r²SCAN+rVV10 predicts that delta-molybdenum mononitride (#186) has an intermediate principal plasma energy normalized to the largest of 0.95, a flat-surface absorptance averaged over the solar spectrum of 38 %, a daylight transmittance at a film thickness of 10 nm of 24 %, a −Re(ε)/Im(ε) at a wavelength of 633 nm of 0.18, a R(633 nm) of 58 % and a polarization contrast in reflectance at 633 nm of 14 points.

r2SCAN predicts that Ti2MoSi2N6 (#194) has an intermediate principal plasma energy normalized to the largest of 1, a flat-surface absorptance averaged over the solar spectrum of 64 %, a daylight transmittance at a film thickness of 200 nm of 4 %, a −Re(ε)/Im(ε) at a wavelength of 555 nm of 0.00, a R(555 nm) of 17 % and a polarization contrast in reflectance at 555 nm of 2 points.

r2SCAN predicts that MgCu2 (Fd-3m) has an intermediate principal plasma energy normalized to the largest of 1, a flat-surface absorptance averaged over the solar spectrum of 18 %, a daylight transmittance at a film thickness of 10 nm of 38 %, a −Re(ε)/Im(ε) at a wavelength of 800 nm of 5.17, a R(800 nm) of 93 % and a polarization contrast in reflectance at 800 nm of 0 points.

r²SCAN+rVV10 gives Ni2RhIr2 (C2/m) an intermediate principal plasma energy normalized to the largest of 0.97, a flat-surface absorptance averaged over the solar spectrum of 22 %, a daylight transmittance at a film thickness of 10 nm of 10 %, a −Re(ε)/Im(ε) at a wavelength of 633 nm of 0.74, a R(633 nm) of 77 % and a polarization contrast in reflectance at 633 nm of 1 points.

r2SCAN gives CuPb2 (#136) an intermediate principal plasma energy normalized to the largest of 0.94, a flat-surface absorptance averaged over the solar spectrum of 27 %, a daylight transmittance at a film thickness of 10 nm of 15 %, a −Re(ε)/Im(ε) at a wavelength of 633 nm of 0.71, a R(633 nm) of 75 % and a polarization contrast in reflectance at 633 nm of 4 points.

r²SCAN+rVV10 predicts that SnBi6Sb2Se (#160) (remark: only rough, in a semimetal) has an intermediate principal plasma energy normalized to the largest of 0.97.

r²SCAN+rVV10 gives Bi9Te (#160) an intermediate principal plasma energy normalized to the largest of 1, a flat-surface absorptance averaged over the solar spectrum of 20 %, a daylight transmittance at a film thickness of 10 nm of 16 %, a −Re(ε)/Im(ε) at a wavelength of 633 nm of 1.53, a R(633 nm) of 85 % and a polarization contrast in reflectance at 633 nm of 3 points.

r2SCAN gives Na8CaPd (#63) an intermediate principal plasma energy normalized to the largest of 0.88, a flat-surface absorptance averaged over the solar spectrum of 13 %, a daylight transmittance at a film thickness of 10 nm of 75 %, a −Re(ε)/Im(ε) at a wavelength of 633 nm of 4.88, a R(633 nm) of 88 % and a polarization contrast in reflectance at 633 nm of 4 points.

r²SCAN+rVV10 predicts that Y4BiMgSe4 (#87) has an intermediate principal plasma energy normalized to the largest of 0.66, a flat-surface absorptance averaged over the solar spectrum of 56 %, a daylight transmittance at a film thickness of 200 nm of 3 %, a −Re(ε)/Im(ε) at a wavelength of 555 nm of 0.00, a R(555 nm) of 16 % and a polarization contrast in reflectance at 555 nm of 12 points.

r2SCAN gives B2 WMo (Pm-3m) an intermediate principal plasma energy normalized to the largest of 1, a flat-surface absorptance averaged over the solar spectrum of 36 %, a daylight transmittance at a film thickness of 10 nm of 18 %, a −Re(ε)/Im(ε) at a wavelength of 633 nm of 0.00, a R(633 nm) of 55 % and a polarization contrast in reflectance at 633 nm of 0 points.

r2SCAN gives Li2MgZnTi12N16 (#123) an intermediate principal plasma energy normalized to the largest of 1, a flat-surface absorptance averaged over the solar spectrum of 53 %, a daylight transmittance at a film thickness of 10 nm of 50 %, a −Re(ε)/Im(ε) at a wavelength of 633 nm of 0.00, a R(633 nm) of 22 % and a polarization contrast in reflectance at 633 nm of 1 points.

r2SCAN gives Y2Te7 (Cmcm) an intermediate principal plasma energy normalized to the largest of 1, a flat-surface absorptance averaged over the solar spectrum of 41 %, a daylight transmittance at a film thickness of 10 nm of 68 %, a −Re(ε)/Im(ε) at a wavelength of 633 nm of 1.70, a R(633 nm) of 65 % and a polarization contrast in reflectance at 633 nm of 60 points.

r2SCAN gives Ca7LaPt2 (#5) an intermediate principal plasma energy normalized to the largest of 0.93, a flat-surface absorptance averaged over the solar spectrum of 36 %, a daylight transmittance at a film thickness of 10 nm of 51 %, a −Re(ε)/Im(ε) at a wavelength of 633 nm of 0.99, a R(633 nm) of 66 % and a polarization contrast in reflectance at 633 nm of 5 points.

r2SCAN gives Ge3NbN5 (#164) (remark: only rough, in a semimetal) an intermediate principal plasma energy normalized to the largest of 0.99.

r2SCAN gives Ca4Ti2Ta3N9 (#164) an intermediate principal plasma energy normalized to the largest of 1, a flat-surface absorptance averaged over the solar spectrum of 54 %, a daylight transmittance at a film thickness of 200 nm of 2 %, a −Re(ε)/Im(ε) at a wavelength of 555 nm of 0.00, a R(555 nm) of 22 % and a polarization contrast in reflectance at 555 nm of 9 points.

r²SCAN+rVV10 gives Ca2In2N (#166) an intermediate principal plasma energy normalized to the largest of 1, a flat-surface absorptance averaged over the solar spectrum of 36 %, a daylight transmittance at a film thickness of 10 nm of 42 %, a −Re(ε)/Im(ε) at a wavelength of 1064 nm of 0.00, a R(1064 nm) of 57 % and a polarization contrast in reflectance at 1064 nm of 28 points.